DFT results

Task: estimate the r²SCAN result for fcc Cu asymmetric Σ75 grain boundary (3 -4 0)/(2 -11 10) (52.2°) with interstitial F (position 21 in the MLIP stability order of 62 sites (most stable = 1), coverage of 1.04 solute atoms per nm²) (remark: not checked against measurements; the solute changed the boundary's structure; may depend on the cell's size).
Answer: segregation energy relative to the most stable bulk Cu site (negative = bound) -0.69 eV